DFT results

crystal & symmetry & method & remark & result \\
\hline
C$_{2}$H$_{8}$Fe$_{2}$N$_{8}$O$_{7}$S$_{4}$ & P$\bar{1}$, triclinic & r²SCAN+rVV10 & - & N 2p electron count per atom (filled states) 3.5; occupied N 2p band center relative to the valence band maximum -6.31 eV; H 1s electron count per atom (filled states) 0.5; occupied H 1s band center relative to the valence band maximum -8.59 eV; S 3p electron count per atom (filled states) 3.7; occupied S 3p band center relative to the valence band maximum -3.03 eV \\
ScMgTi & P4/nmm, tetragonal & DFT (r2SCAN) & - & mean Sc Bader volume 16.1 Å3; mean Mg Bader volume 24.2 Å3; mean Ti Bader volume 24.1 Å3 \\
Sr5Ca3Mn5Ti3O24 & P1 & r²SCAN+U & - & enthalpy of formation -2.87 eV per atom \\
Zn2TeO5 & C2/c & DFT (r2SCAN) & - & electron effective mass 0.28 mₑ \\
Ba$_{2}$Mn(BO$_{3}$)$_{2}$ & R$\bar{3}$m, rhombohedral & r²SCAN+U shifted to the HSE06 gap & - & photon energy hν at the 1 per micron onset of direct absorption 5.82 eV; calculated onset–gap separation (E$_{onset}$ − E$_{gap}$) 0.77 eV; photon energy hν at the 10 per micron onset of direct absorption 6.77 eV; direct contribution to the absorption coefficient at 589 nm 0.00 per μm; ideal solar cell efficiency η (thickness L = 0.5 μm, direct absorption) 0.0 % \\
Cu$_{3}$AlSe$_{4}$ & I$\bar{4}$2m, tetragonal & DFT (r2SCAN) & - & mean ε2 over 800–2500 nm (interband only, no Drude term) 12 \\
KCu2IBrCl & P21/m & r²SCAN+rVV10 & - & K 3p electron count per atom (filled states) 6.0; occupied K 3p band center relative to the valence band maximum -13.38 eV; Cu 3d electron count per atom (filled states) 9.8; occupied Cu 3d band center relative to the valence band maximum -1.26 eV; I 5p electron count per atom (filled states) 5.3; occupied I 5p band center relative to the valence band maximum -3.25 eV \\
L10 PdZn & P4/mmm & DFT (r2SCAN) & metallic, and in good metals electrons carry most of the heat & κ$_{e}$ (Wiedemann–Franz, 300 K) 190 W/(m·K); bulk-to-shear modulus ratio 2.66; speed of longitudinal sound waves 4.87 km s⁻¹; transverse elastic wave velocity v$_{t}$ 2.43 km s⁻¹; mean acoustic wave velocity 2.73 km s⁻¹; Debye temp. 338 K; minimum lattice thermal conductivity 0.94 W/(m·K) \\
Ba$_{2}$MgAg$_{3}$Ga$_{4}$ & P$\bar{4}$m2, tetragonal & DFT (r2SCAN) & - & average Bader charge of Ba 1.25 e; average Bader charge of Mg 1.37 e; average Bader charge of Ag -0.68 e; average Bader charge of Ga -0.46 e \\
K2HgBr4 & Pbam & hybrid DFT (HSE06) & - & calculated energy band gap 2.91 eV \\
ZrTiZnAl & P4mm, tetragonal & DFT (r2SCAN) & - & modulus of rigidity 57.8 GPa; tensile modulus 148 GPa; Poisson coefficient 0.28; volumetric mass density 5.55 g cm⁻³; bulk modulus (K) 110 GPa; universal elastic anisotropy (A$_{U}$) 1.3 \\
SrAu$_{12}$Al$_{6}$ & R$\bar{3}$m, rhombohedral & DFT (r2SCAN) & - & unscreened free-electron (Drude) plasma energy 5.25 eV; smallest principal value of unscreened ħω_p 4.92 eV; −ε′/ε″ (633 nm) 1.5; solar absorptivity of the opaque material 20 %; visible transmittance T$_{vis}$ at a film thickness of 10 nm 27 %; width of the hyperbolic frequency range 0.00 eV \\